1. Au, (111)-oriented film, thickness ~12 Å, Ni replacing the outermost Au atoms: DFT-PBEsol work function 4.87 eV
2. YAu4Ag [F-43m], neutral Ag vacancy, 24-atom cell, from the pure elements: PET-OMAD-S (machine-learned potential) formation energy 0.92 eV
3. ordered Si₀.₅Ge₀.₅ [Pm]: DFT-PBE lattice constant a 6.859 Å, lattice constant b 3.961 Å, lattice constant c 9.697 Å, density 3.809 g/cm³, mean distance to the nearest neighbour 2.400 Å, β of the conventional cell 90.01 °
4. ordered Sn₀.₅Ge₀.₅O₂ [P2₁/c], (001) slab, 10.2 Å slab: SevenNet-0 (machine-learned potential) surface energy 1.20 J/m2
5. cubic InN, (110) slab, 14.3 Å slab: DFT-PBE ionization energy 5.17 eV
6. W₂MoS₈O [Cmmm]: DFT-PBEsol density of states within about 0.4 eV of the Fermi level 0.532 states/eV per atom
7. beta-cristobalite SiO₂ [I4̄2d], V_Si⁰ defect, +1% biaxial strain in the (001) plane, 24-atom supercell: DFT-PBE net spin moment of the cell 4 μB
8. L11 NiCu [R3̄m], (101̄0) slab, 3.6 Å slab: optB88-vdW (remark: doubtful: it includes the strain energy of another functional's geometry) surface energy 2.40 J/m2
9. WTeMo₂O₁₂ [Imm2]: PET-MAD-S 1.6 (machine-learned potential) volume 13.7 Å³/atom
10. NbMoN₂ (niobium molybdenum nitride) [Pmm2], Ta_Nb defect, site fraction 1/8: DFT-PBE density of states within about 0.4 eV of the Fermi level 0.404 states/eV per atom
11. Hf₅TiMo₂N₄ (hafnium titanium molybdenum nitride) [C2]: DFT-r2SCAN volume 14.3 Å³/atom
12. Fe-Co-Ni compound Fe₆Co₅Ni [Cmmm], (010) slab, 17.8 Å slab: EAM (force field) surface energy 1.74 J/m2